Calculated properties

compound	space group	case	theory	DOS near EF (about ±0.2 eV) [states/eV per atom]
CoNiB2	Amm2, orthorhombic	(010) surface, 8.6 Å thick film	DFT-PBEsol	0.514
SnSi2CGe2	Imm2, orthorhombic	-	DFT-PBE	0.232